crystal & symmetry & functional & result \\
\hline
Li$_2$PdAu & Fm$\bar{3}$m & r2SCAN meta-GGA & lowest principal value of ρ$_e$-ph at 300 K from the r2SCAN functional 4.15 μΩ·cm; ratio of the largest to the smallest principal resistivity calculated with r2SCAN 1; phonon-limited resistivity at 77 K from the Ziman formula (r2SCAN) 0.80 μΩ·cm; temperature coefficient of the phonon-limited resistivity at 300 K in r2SCAN 0.37 % per K; Drude relaxation time at 300 K 20.7 fs; unscreened plasma frequency ω$_p$ from the r²SCAN functional 7.55 eV \\
KGa$_3$Ge & I4mm & r2SCAN meta-GGA & lowest principal value of ρ$_e$-ph at 300 K from the r2SCAN functional 35.55 μΩ·cm; ratio of the largest to the smallest principal resistivity calculated with r2SCAN 1.73; phonon-limited resistivity at 77 K from the Ziman formula (r2SCAN) 7.85 μΩ·cm; temperature coefficient of the phonon-limited resistivity at 300 K in r2SCAN 0.35 % per K; Drude momentum relaxation time at T = 300 K calculated with r²SCAN 9.4 fs; unscreened plasma frequency ω$_p$ from the r²SCAN functional 3.54 eV \\
ThAl$_2$ & P6/mmm & r2SCAN meta-GGA & lowest principal value of ρ$_e$-ph at 300 K from the r2SCAN functional 16.71 μΩ·cm; ratio of the largest to the smallest principal resistivity calculated with r2SCAN 1.49; phonon-limited resistivity at 77 K from the Ziman formula (r2SCAN) 2.77 μΩ·cm; temperature coefficient of the phonon-limited resistivity at 300 K in r2SCAN 0.38 % per K; Drude relaxation time at 300 K 57.6 fs; unscreened plasma frequency ω$_p$ from the r²SCAN functional 2.13 eV \\
thorium monosulphide (ThS) & P6$_3$/mmc & r2SCAN meta-GGA & lowest principal value of ρ$_e$-ph at 300 K from the r2SCAN functional 17.47 μΩ·cm; ratio of the largest to the smallest principal resistivity calculated with r2SCAN 2.5; phonon-limited resistivity at 77 K from the Ziman formula (r2SCAN) 5.21 μΩ·cm; temperature coefficient of the phonon-limited resistivity at 300 K in r2SCAN 0.358 % per K; Drude momentum relaxation time at T = 300 K calculated with r²SCAN 10.7 fs; unscreened plasma frequency ω$_p$ from the r²SCAN functional 3.96 eV \\
YbBeSi & P4/nmm & r2SCAN meta-GGA & lowest principal value of ρ$_e$-ph at 300 K from the r2SCAN functional 29.52 μΩ·cm; ratio of the largest to the smallest principal resistivity calculated with r2SCAN 1.59; phonon-limited resistivity at 77 K from the Ziman formula (r2SCAN) 4.98 μΩ·cm; temperature coefficient of the phonon-limited resistivity at 300 K in r2SCAN 0.382 % per K \\
MoTc$_2$Ge & Fm$\bar{3}$m & r2SCAN meta-GGA & lowest principal value of ρ$_e$-ph at 300 K from the r2SCAN functional 43.28 μΩ·cm; ratio of the largest to the smallest principal resistivity calculated with r2SCAN 1; phonon-limited resistivity at 77 K from the Ziman formula (r2SCAN) 7.30 μΩ·cm; temperature coefficient of the phonon-limited resistivity at 300 K in r2SCAN 0.36 % per K; Drude momentum relaxation time at T = 300 K calculated with r²SCAN 6.2 fs; unscreened plasma frequency ω$_p$ from the r²SCAN functional 4.28 eV \\
NaRuAs & P4/nmm & r2SCAN meta-GGA & lowest principal value of ρ$_e$-ph at 300 K from the r2SCAN functional 15.12 μΩ·cm; ratio of the largest to the smallest principal resistivity calculated with r2SCAN 42.06; phonon-limited resistivity at 77 K from the Ziman formula (r2SCAN) 3.42 μΩ·cm; temperature coefficient of the phonon-limited resistivity at 300 K in r2SCAN 0.36 % per K; Drude relaxation time at 300 K 27.0 fs; unscreened plasma frequency ω$_p$ from the r²SCAN functional 2.84 eV \\
RhZn & Pm-3m & r2SCAN meta-GGA & lowest principal value of ρ$_e$-ph at 300 K from the r2SCAN functional 4.70 μΩ·cm; ratio of the largest to the smallest principal resistivity calculated with r2SCAN 1; phonon-limited resistivity at 77 K from the Ziman formula (r2SCAN) 0.84 μΩ·cm; temperature coefficient of the phonon-limited resistivity at 300 K in r2SCAN 0.35 % per K; Drude relaxation time at 300 K 19.6 fs; unscreened plasma frequency ω$_p$ from the r²SCAN functional 7.30 eV \\
HfMoB$_2$ & Amm2 & r2SCAN meta-GGA & lowest principal value of ρ$_e$-ph at 300 K from the r2SCAN functional 12.23 μΩ·cm; ratio of the largest to the smallest principal resistivity calculated with r2SCAN 1.69; phonon-limited resistivity at 77 K from the Ziman formula (r2SCAN) 1.41 μΩ·cm; phonon-limited TCR at 300 K 0.448 % per K; Drude momentum relaxation time at T = 300 K calculated with r²SCAN 41.3 fs; unscreened plasma frequency ω$_p$ from the r²SCAN functional 2.70 eV \\
Cu3Au-type Pt$_3$In & - & r2SCAN meta-GGA & lowest principal value of ρ$_e$-ph at 300 K from the r2SCAN functional 20.99 μΩ·cm \\
ThBeGe & P63/mmc & r2SCAN meta-GGA & lowest principal value of ρ$_e$-ph at 300 K from the r2SCAN functional 12.52 μΩ·cm; ratio of the largest to the smallest principal resistivity calculated with r2SCAN 1.31; phonon-limited resistivity at 77 K from the Ziman formula (r2SCAN) 1.80 μΩ·cm; temperature coefficient of the phonon-limited resistivity at 300 K in r2SCAN 0.39 % per K; Drude momentum relaxation time at T = 300 K calculated with r²SCAN 36.4 fs; unscreened plasma frequency ω$_p$ from the r²SCAN functional 3.15 eV \\
L12 YIn$_3$ & - & r2SCAN meta-GGA & lowest principal value of ρ$_e$-ph at 300 K from the r2SCAN functional 13.26 μΩ·cm \\
L12 ScPt$_3$ & - & r2SCAN meta-GGA & lowest principal value of ρ$_e$-ph at 300 K from the r2SCAN functional 16.30 μΩ·cm; ratio of the largest to the smallest principal resistivity calculated with r2SCAN 1; phonon-limited resistivity at 77 K from the Ziman formula (r2SCAN) 3.03 μΩ·cm; temperature coefficient of the phonon-limited resistivity at 300 K in r2SCAN 0.35 % per K; Drude relaxation time at 300 K 12.1 fs; unscreened plasma frequency ω$_p$ from the r²SCAN functional 4.97 eV \\
ScZrN$_2$ & P4/mmm & r2SCAN meta-GGA & lowest principal value of ρ$_e$-ph at 300 K from the r2SCAN functional 10.14 μΩ·cm; ratio of the largest to the smallest principal resistivity calculated with r2SCAN 1.09; phonon-limited resistivity at 77 K from the Ziman formula (r2SCAN) 0.57 μΩ·cm; phonon-limited TCR at 300 K 0.48 % per K; Drude momentum relaxation time at T = 300 K calculated with r²SCAN 10.3 fs; unscreened plasma frequency ω$_p$ from the r²SCAN functional 6.65 eV \\
LiNi$_2$Si & Fm$\bar{3}$m & r2SCAN meta-GGA & lowest principal value of ρ$_e$-ph at 300 K from the r2SCAN functional 6.36 μΩ·cm; ratio of the largest to the smallest principal resistivity calculated with r2SCAN 1; phonon contribution to the electrical resistivity at 77 K (Ziman formula) 0.81 μΩ·cm; temperature coefficient of the phonon-limited resistivity at 300 K in r2SCAN 0.385 % per K; Drude momentum relaxation time at T = 300 K calculated with r²SCAN 15.8 fs; unscreened plasma frequency ω$_p$ from the r²SCAN functional 6.98 eV \\
MgPdAs & F$\bar{4}$3m & r2SCAN meta-GGA & lowest principal value of ρ$_e$-ph at 300 K from the r2SCAN functional 24.18 μΩ·cm \\
Y$_2$NS & R$\bar{3}$m & r2SCAN meta-GGA & lowest principal value of ρ$_e$-ph at 300 K from the r2SCAN functional 29.16 μΩ·cm; ρ$_{ph}$(300 K) × density 165.7 μΩ cm g/cm³ \\
LiSrGa$_3$ & R$\bar{3}$m & r2SCAN meta-GGA & lowest principal value of ρ$_e$-ph at 300 K from the r2SCAN functional 32.17 μΩ·cm; ratio of the largest to the smallest principal resistivity calculated with r2SCAN 2.33; phonon-limited resistivity at 77 K from the Ziman formula (r2SCAN) 7.24 μΩ·cm; temperature coefficient of the phonon-limited resistivity at 300 K in r2SCAN 0.356 % per K; Drude momentum relaxation time at T = 300 K calculated with r²SCAN 10.3 fs; unscreened plasma frequency ω$_p$ from the r²SCAN functional 3.46 eV \\
SrCuSi & P6$_3$/mmc & r2SCAN meta-GGA & lowest principal value of ρ$_e$-ph at 300 K from the r2SCAN functional 15.15 μΩ·cm; ratio of the largest to the smallest principal resistivity calculated with r2SCAN 28.38; phonon-limited resistivity at 77 K from the Ziman formula (r2SCAN) 3.30 μΩ·cm; phonon-limited TCR at 300 K 0.369 % per K; Drude momentum relaxation time at T = 300 K calculated with r²SCAN 9.3 fs; unscreened plasma frequency ω$_p$ from the r²SCAN functional 4.85 eV \\
LuMgInGa & Pmmm & r2SCAN meta-GGA & lowest principal value of ρ$_e$-ph at 300 K from the r2SCAN functional 9.42 μΩ·cm; ratio of the largest to the smallest principal resistivity calculated with r2SCAN 1.14; phonon-limited resistivity at 77 K from the Ziman formula (r2SCAN) 1.94 μΩ·cm; temperature coefficient of the phonon-limited resistivity at 300 K in r2SCAN 0.35 % per K; Drude momentum relaxation time at T = 300 K calculated with r²SCAN 15.3 fs; unscreened plasma frequency ω$_p$ from the r²SCAN functional 5.61 eV \\
PdBe$_4$Zn & F$\bar{4}$3m & r2SCAN meta-GGA & lowest principal value of ρ$_e$-ph at 300 K from the r2SCAN functional 11.04 μΩ·cm; ratio of the largest to the smallest principal resistivity calculated with r2SCAN 1; phonon-limited resistivity at 77 K from the Ziman formula (r2SCAN) 0.97 μΩ·cm; phonon-limited TCR at 300 K 0.462 % per K; Drude momentum relaxation time at T = 300 K calculated with r²SCAN 22.1 fs; unscreened plasma frequency ω$_p$ from the r²SCAN functional 4.48 eV \\
SrIr$_2$GeSi & I4mm & r2SCAN meta-GGA & lowest principal value of ρ$_e$-ph at 300 K from the r2SCAN functional 11.62 μΩ·cm; ratio of the largest to the smallest principal resistivity calculated with r2SCAN 1.85; phonon contribution to the electrical resistivity at 77 K (Ziman formula) 2.75 μΩ·cm; temperature coefficient of the phonon-limited resistivity at 300 K in r2SCAN 0.37 % per K; Drude momentum relaxation time at T = 300 K calculated with r²SCAN 17.6 fs; unscreened plasma frequency ω$_p$ from the r²SCAN functional 4.07 eV \\
Ba2AgO2I2 & I4/mmm & r2SCAN meta-GGA & lowest principal value of ρ$_e$-ph at 300 K from the r2SCAN functional 85.82 μΩ·cm; ratio of the largest to the smallest principal resistivity calculated with r2SCAN 373.83; phonon-limited resistivity at 77 K from the Ziman formula (r2SCAN) 15.88 μΩ·cm; phonon-limited TCR at 300 K 0.39 % per K; Drude momentum relaxation time at T = 300 K calculated with r²SCAN 8.0 fs; unscreened plasma frequency ω$_p$ from the r²SCAN functional 2.18 eV \\
LiCuAl$_2$ & Fm$\bar{3}$m & r2SCAN meta-GGA & lowest principal value of ρ$_e$-ph at 300 K from the r2SCAN functional 9.01 μΩ·cm; ratio of the largest to the smallest principal resistivity calculated with r2SCAN 1; phonon-limited resistivity at 77 K from the Ziman formula (r2SCAN) 1.31 μΩ·cm; temperature coefficient of the phonon-limited resistivity at 300 K in r2SCAN 0.376 % per K; Drude momentum relaxation time at T = 300 K calculated with r²SCAN 16.1 fs; unscreened plasma frequency ω$_p$ from the r²SCAN functional 5.81 eV \\